Calculated properties

Formula & Space group & System & Theory & Remark & Energy of formation [eV] \\
\hline
ordered In0.75Ga0.25P & Amm2 & neutral point defect V_P (next to 1 Ga and 3 In), relative to the pure elements, supercell of 32 atoms & r2SCAN+D4+SOC & doubtful: it includes the strain energy of another functional's geometry & 2.89 \\
BaBe3O4 & P-62c & neutral point defect V_Be (4-fold site), relative to the pure elements, supercell of 64 atoms & PBE+D3(BJ) & doubtful: it includes the strain energy of another functional's geometry & 7.97 \\